compound & case & functional & remark & result \\
\hline
(0001) surface of β-Si3N4 bearing 6.0 NH2 and 6.0 NH per square nanometer & band of the bend of CH bonded to two C and Hf (mixed with the C-C stretch of CH bonded to two C and Hf; the 2nd highest in wavenumber of 5 such; 3 modes per cell) at the reacting site after the step N-H* + Hf(MeCp)2Me(OMe) → N-Hf(MeCp)2(OMe)* + CH4, 1.5 nm² surface cell & rev-vdW-DF2 & not checked against measurements; the product may have lower forms & infrared intensity I⊥ (per cell, field perpendicular to the surface plane) 1.0 km/mol \\
amorphous HfO2 with 6.7 OH per nm² & band of the Hf-O stretch of OH bonded to Hf (mixed with the bend of OH bonded to Hf; 2 modes per cell) at the reacting site before the step O-H* + MoO2Cl2 → O-MoO2Cl* + HCl, 1.2 nm² cell & rev-vdW-DF2 & not checked against measurements; one small patch, and a learned potential made the glass & infrared intensity I⊥ (per cell, field perpendicular to the surface plane) 49 km/mol \\
amorphous SiO2 with 4.1 OH per nm² & band of the rock of CH2 bonded to C and N (the lower in wavenumber of 2 such; 2 modes per cell) at the reacting site after the step O-H* + SiMe3(NC4H8) → O-SiMe2(NC4H8)* + CH4, 1.5 nm² cell & rev-vdW-DF2 & not checked against measurements; one small patch, and a learned potential made the glass; the product may have lower forms & infrared intensity I⊥ (per cell, field perpendicular to the surface plane) 0.6 km/mol \\
H/Si0.5Ge0.5(100)-(2×1) with two H per dimer (one on each atom) & band of the Mo-Si stretch of Si bonded to two Ge, Mo and Si (mixed with the motion of the slab's own bonds; one mode per cell) at the reacting site after the step Si-H* + MoO2Cl2 → Si-MoO2Cl* + HCl, 1.2 nm² surface cell & r2SCAN+rVV10 & not checked against measurements; one random arrangement of the alloy; the product may have lower forms; less sure, as it couples to atoms that were held & infrared intensity I⊥ (per cell, field perpendicular to the surface plane) 0.4 km/mol \\
(NH2 + H)/GaN(10-10) at full coverage (one NH2 atop each surface Ga, one H atop each surface N) & band of the scissor of NH2 bonded to Ga (2 modes per cell) at the reacting site before the step N-H* + SiMe3(NMe2) → N-SiMe3* + HNMe2, 1.0 nm² surface cell & DFT (PBEsol) & not checked against measurements; rough, from few k-points & infrared band strength per cell, summed over the two in-plane axes 3.0 km/mol \\
hydroxylated α-Al2O3(0001), with 15.3 bridging OH per nm² & band of the antisymmetric C-H stretch of CH2 bonded to C and Zn (mixed with the antisymmetric C-H stretch of CH3 bonded to C; one mode per cell) at the reacting site after the step O-SiMe3* + ZnEt2 → O-ZnEt* + SiMe3Et (earlier: SiMe3(NMe2) binds at O-H and loses NMe2 as HNMe2), 1.4 nm² cell & rev-vdW-DF2 & not checked against measurements; the product may have lower forms & infrared intensity I⊥ (per cell, field perpendicular to the surface plane) 0.2 km/mol \\
clean Si(111)-2×2 with adatoms & band of the antisymmetric Si-Cl stretch of Cl bonded to Si (one mode per cell) at the reacting site after the step SiH2Cl2(g) → SiHCl2* + H* (at an adatom and the nearest rest atom (bare Si and bare Si)), 1.5 nm² cell & DFT (PBEsol) & not checked against measurements; the product may have lower forms & infrared intensity I⊥ (per cell, field perpendicular to the surface plane) 0.5 km/mol \\
pristine Ge(100) in the p(2×2) asymmetric-dimer structure & band of the skeletal bend at N bonded to two C and Ge (mixed with the Ge-N stretch of N bonded to two C and Ge; motion of the slab's own bonds; one mode per cell) at the reacting site after the step SiMe3(NMe2) → SiMe3* + NMe2*, 1.3 nm² surface cell & rev-vdW-DF2 & not checked against measurements; the product may have lower forms & infrared intensity I⊥ (per cell, field perpendicular to the surface plane) 1.9 km/mol \\
amorphous InGaZnO4 with 6.9 OH per nm² & band of the bend of OH bonded to Ga (the lower in wavenumber of 2 such; one mode per cell) at the reacting site before the step O-HfCl3* + H2O → O-HfCl2(OH)* + HCl (earlier: HfCl4 binds at O-H and loses Cl as HCl), 1.2 nm² cell & DFT (PBEsol) & not checked against measurements; one small patch, and a learned potential made the glass; other bonds also changed, which the equation doesn't show; rough, from few k-points & infrared band strength per cell, summed over the two in-plane axes 76 km/mol \\
(NH2 + H)/AlN(10-10) at full coverage (one NH2 atop each surface Al, one H atop each surface N) & band of the bend of NH bonded to three Al (the 4th highest in wavenumber of 4 such; 2 modes per cell) at the reacting site before the step N-H* + N-Hf(NH2)3* → (N)2Hf(NH2)2* + NH3 (earlier: HfCl4 binds at N-H and loses Cl as HCl, then NH3 replaces the grafted group's Cl with NH2, releasing HCl (three times)), 0.9 nm² surface cell & r2SCAN+rVV10 & not checked against measurements & infrared intensity I⊥ (per cell, field perpendicular to the surface plane) 20 km/mol \\
Ru(0001), with a quarter layer of O in hcp hollows (2×2) & band of the skeletal bend at N bonded to two C and two Ru (mixed with the Hf-N stretch of N bonded to two C and Hf; motion of the slab's own bonds; the lower in wavenumber of 2 such; one mode per cell) at the reacting site after the step Hf(NMe2)4 → Hf(NMe2)3* + NMe2*, 1.0 nm² cell & DFT (PBEsol) & not checked against measurements; the product may have lower forms & infrared intensity I⊥ (per cell, field perpendicular to the surface plane) 3.4 km/mol \\
bare Mo(110) & band of the symmetric Mo-F stretch of F bonded to three Mo (one mode per cell) at the reacting site after the step WF6 → WF5* + F*, 1.1 nm² cell & r2SCAN+rVV10 & not checked against measurements; the product may have lower forms & infrared intensity I⊥ (per cell, field perpendicular to the surface plane) 2.1 km/mol \\
hydroxylated m-ZrO2(001) surface at a bridging OH coverage of 7.5 nm⁻² & band of the Si-O stretch of O bonded to Si and two Zr (mixed with the skeletal bend at Si bonded to three C and O; one mode per cell) at the reacting site after the step O-H* + SiMe3(NMe2) → O-SiMe3* + HNMe2, 1.1 nm² surface cell & rev-vdW-DF2 & not checked against measurements; the product may have lower forms & infrared intensity I⊥ (per cell, field perpendicular to the surface plane) 180 km/mol \\